Within MACE-MPA-0 (machine-learned potential), WSnS₃Se [Imm2] (remark: without LO-TO splitting) is found to have a highest zone-center phonon of 362 cm-1.